Calculations on CaBiAsO₆ [No. 149] with SevenNet-0 (machine-learned potential) yield a lowest zone-center optical phonon frequency (negative if imaginary) of 95.10 cm⁻¹.